{"compound": "monoclinic HfO2", "space_group": "P21/c", "system": "Se on O's site, on the O site with 3 Hf neighbours at a mean 2.08 Å, net spin 0 μB at charge +4 and 1 μB at charge +3, in a metastable form at charge +4", "method": "DFT-HSE06", "remark": "it has rearranged away from the named sites; one charge is never the lowest (negative U); such values missed their lab check", "FWHM at 0 K of the luminescence from electron capture by a centre of charge +4 [eV]": 0.54}
{"compound": "IGZO", "space_group": "P2/m", "system": "indium–oxygen divacancy (V_In–V_O), cation-ordered, In site with 6 O neighbours (mean 2.19 Å) and O site with 3 In + 1 Zn neighbours (mean 2.12 Å), moment 1 μB in charge state 0 and 0 μB in charge state -1", "method": "DD-r2SCAN", "remark": "such values missed their lab check", "FWHM at 0 K of the luminescence from electron capture by a centre of charge 0 [eV]": 0.52, "emission bandwidth at 0 K for hole capture by a center of charge -1 [eV]": 0.48}
{"compound": "beta-silicon nitride", "system": "Ir interstitial, net magnetization 1 μB (q = 0), 0 μB (q = -1)", "method": "DFT-r2SCAN", "remark": "such values missed their lab check", "FWHM at 0 K of the luminescence from electron capture by a centre of charge 0 [eV]": 0.46}
{"compound": "β-gallium oxide", "system": "C incorporated on the O sublattice, 3-fold Ga-coordinated O site, mean distance 1.91 Å, total magnetic moment 0 μB for q = +4 and 1 μB for q = +3, metastable configuration for q = +4", "method": "DD-r2SCAN", "remark": "it has rearranged away from the named sites; one charge is never the lowest (negative U); an unsure charge correction; such values missed their lab check", "FWHM at 0 K of the luminescence from electron capture by a centre of charge +4 [eV]": 0.56}
{"compound": "diamond cubic Si", "space_group": "Fd-3m", "system": "Cr on Si's site, net spin 2 μB at charge 0 and 3 μB at charge -1", "method": "DFT-HSE06", "remark": "may be a broken-symmetry spin state; such values missed their lab check", "emission bandwidth at 0 K for hole capture by a center of charge -1 [eV]": 0.11}
{"compound": "gallium nitride", "system": "K incorporated on the Ga sublattice, net magnetization 1 μB (q = -1), 0 μB (q = -2)", "method": "DFT-HSE06", "remark": "such values missed their lab check", "FWHM at 0 K of the luminescence from electron capture by a centre of charge -1 [eV]": 0.41, "emission bandwidth at 0 K for hole capture by a center of charge -2 [eV]": 0.35}
{"compound": "4H-silicon carbide", "space_group": "P63mc", "system": "O-vacancy pair (O_C–V_Si), at the h site of C and the k site of Si, spin moment 1 μB in charge state +1 and 2 μB in charge state 0", "method": "DD-r2SCAN", "remark": "may be a broken-symmetry spin state; such values missed their lab check", "FWHM at 0 K of the luminescence from electron capture by a centre of charge +1 [eV]": 0.34, "emission bandwidth at 0 K for hole capture by a center of charge 0 [eV]": 0.35}
{"compound": "alpha-alumina", "system": "Fe incorporated on the Al sublattice, net magnetization 4 μB (q = -1), 3 μB (q = -2)", "method": "HISS", "remark": "such values missed their lab check", "emission bandwidth at 0 K for hole capture by a center of charge -2 [eV]": 0.70}